DFT results

* Ba5Te4Se [Immm]: GW (G0W0@r2SCAN) calculated least direct gap 3.08 eV, quasiparticle weight at valence top 0.78, quasiparticle weight at conduction bottom 0.81, calculated band gap with spin-orbit coupling 2.72 eV, calculated least direct gap with spin-orbit coupling 2.93 eV
* cubic MnCoRhGe [F-43m, #216]: DFT-r2SCAN reflectance (450 nm) 51 %, reflectance (550 nm) 47 %, reflectance (633 nm) 41 %, reflectance (650 nm) 41 %
* MgZnTe2 [P3m1]: r2SCAN+rVV10 shifted to the HSE06 gap refractive index at long wavelengths 2.49, electronic permittivity 6.19, refractive index at 589 nm 2.71, birefringence at long wavelengths 0.009, birefringence at 589 nm 0.046, onset of direct absorption at 1 per μm 2.35 eV
* orthorhombic AgAu$_{3}$Sn [Cmcm, #63]: DFT-r2SCAN interband ε2 (0.5 eV) 81, interband ε2 (0.75 eV) 57, interband ε2 (1 eV) 48, interband ε2 (1.25 eV) 36, interband ε2 (1.5 eV) 33, interband ε2 (2 eV) 19
* tetragonal Ba$_{2}$HfSe$_{2}$S$_{2}$ [I4/mmm, #139]: DFT-HSE06 calculated least direct gap 1.40 eV, calculated band gap with spin-orbit coupling 1.27 eV, calculated least direct gap with spin-orbit coupling 1.27 eV
* HgSb2F12 [P-1]: r2SCAN+rVV10 electron mass within layers 0.65 m_e, electron density of states mass 0.74 m_e, effective density of conduction states at 300 K 1.6e+19 per cm³, distance to the next conduction band 2.40 eV, hole mass 17 m_e, hole mass within layers 27 m_e
* Ba3Ni6V2O8(AsO4)4 [P1]: r2SCAN+U shifted to the HSE06 gap onset of direct absorption at 1 per μm 4.56 eV, calculated onset above band gap 0.01 eV, onset of direct absorption at 10 per μm 4.74 eV, direct absorption at 589 nm 0.00 per μm, efficiency of an ideal solar cell 0.5 μm thick by direct absorption 0.0 %
* rhombohedral Sc$_{2}$Pt$_{6}$B [R-3m, #166]: DFT-r2SCAN shear modulus 28.5 GPa, Young's modulus 82.0 GPa, Poisson ratio 0.44, density 15.4 g/cm³, hydrostatic bulk modulus 212 GPa, universal anisotropy index 32
* tetragonal Zr$_{3}$SnO$_{8}$ [I-42m, #121]: DFT-r2SCAN electron effective mass 1.30 m_e
* monoclinic BiRe$_{2}$O$_{6}$ [C2/c, #15]: DFT-r2SCAN nearest neighbours (Re–O) 1.93 Å, nearest neighbours (Bi–O) 2.14 Å
* tetragonal Sc$_{5}$RhAg$_{4}$ [P4/mmm, #123]: DFT-r2SCAN field gradient Vzz (Rh) -1.05 ×10²¹ V/m², field gradient's asymmetry (Rh) 0.00
* orthorhombic LiTl$_{2}$AgTe$_{2}$ [Ibam, #72]: DFT-HSE06 calculated least direct gap 1.21 eV, calculated band gap with spin-orbit coupling 0.95 eV, calculated least direct gap with spin-orbit coupling 1.07 eV
* tetragonal In$_{2}$AlF$_{5}$ [P4/mmm, #123]: DFT-r2SCAN formation energy -2.78 eV/atom
* tetragonal La$_{2}$Pd$_{4}$Pt$_{2}$Si [I4/mmm, #139]: DFT-r2SCAN states at the Fermi level 0.37 per eV per atom
* triclinic CaAu$_{6}$Zn$_{3}$ [P1, #1]: DFT-r2SCAN colour CIELAB (L*) 87, colour CIELAB (a*) 3, colour CIELAB (b*) 11, colour CIELAB (C*) 12
* hexagonal AgRhS$_{2}$ [P6$_{3}$/mmc, #194]: DFT-r2SCAN electrons per atom (filled shells, Ag 4d) 9.8, band centre from the valence band top (filled shells, Ag 4d) -3.74 eV, electrons per atom (filled shells, Rh 4d) 7.8, band centre from the valence band top (filled shells, Rh 4d) -2.43 eV, electrons per atom (filled shells, S 3p) 4.5, band centre from the valence band top (filled shells, S 3p) -3.56 eV
* tetragonal Hf$_{2}$Nb$_{2}$Au [I4/mmm, #139]: DFT-r2SCAN absorption of a small sphere in water (400 to 700 nm) 14 μm²/μm³, absorption of a small sphere in water (700 to 1350 nm) 4.9 μm²/μm³
* triclinic C$_{20}$H$_{24}$BrNO$_{3}$ [P1, #1]: r2SCAN+rVV10 hole mass (along a) 1.7 m_e
* rhombohedral iron [R-3m, #166]: DFT-r2SCAN resistivity times mean free path along worst axis 9.31 ×10⁻¹⁶ Ω m², spin polarisation of current 70 %
* tetragonal Sc$_{4}$PdCu$_{3}$ [P4/mmm, #123]: DFT-r2SCAN elastic constant (C11) 148 GPa, elastic constant (C12) 77.1 GPa, elastic constant (C13) 79.0 GPa, elastic constant (C33) 146 GPa, elastic constant (C44) 47.7 GPa, elastic constant (C66) 51.3 GPa
* PdPtF6 [R-3]: DFT-r2SCAN magnetic moment 0.25 μB/atom [experiment: saturation moment per atom = 0.212 μB (LiSbF6 type, 4.2 K, magnetization vs 1/H)]
* tetragonal Sr$_{2}$CuAu$_{3}$Zn$_{4}$ [P-4m2, #115]: DFT-r2SCAN permittivity at 633 nm (ε1) -15, permittivity at 633 nm (ε2) 14
* monoclinic Cu$_{2}$(AsO$_{4}$)Cl [P2$_{1}$/m, #11]: DFT-r2SCAN bulk over shear modulus 2.32, longitudinal sound speed 5.01 km/s, transverse sound speed 2.62 km/s, mean sound speed 2.93 km/s, Debye temperature 361 K, minimum lattice thermal conductivity 0.98 W/(m K)
* monoclinic Ca$_{5}$Pd$_{2}$ [C2/c, #15]: DFT-r2SCAN resistivity times mean free path along worst axis 35.0 ×10⁻¹⁶ Ω m²